According to r2SCAN+D3(BJ), S3 Sb2 Sc2 Se3 in Pm has a heat of formation of -1.20 eV per atom.
According to optB88-vdW, Hf2 Sc2 Zr1 in R$\bar{3}$m (remark: doubtful: it includes the strain energy of another functional's geometry) has a heat of formation of 0.03 eV per atom.
According to hybrid DFT (HSE06), Al4 Cd1 Ga2 La1 in P4/mmm (remark: doubtful: it includes the strain energy of another functional's geometry) has a heat of formation of -0.24 eV per atom.
According to optB88-vdW, Pt3 S4 Se4 Sn1 in Cm (remark: doubtful: it includes the strain energy of another functional's geometry) has a heat of formation of -0.42 eV per atom.